Q: What does HSE06 on r2SCAN+rVV10 geometries give for (Gd, Ga)-codoped Hf0.5Zr0.5O2 in the antipolar Pbca structure (3.12% and 3.12% cation substitution, respectively, with compensating vacancies at 1.56% of O sites) (stress-free, Hf15Zr15GdGaO63 SQS supercell, one configuration) (remark: not checked against measurements)?
A: The energy above the polar orthorhombic phase (Pca2_1) is -8.8 meV per formula unit.

Task: estimate the ωB97M(2)//PBE0-D3(BJ) result for the gas-phase reaction AlMe2(NEt2) → AlHMe2 + EtN=CHMe (remark: not checked against measurements).
Answer: ΔH_298K for the reaction 165.0 kJ mol⁻¹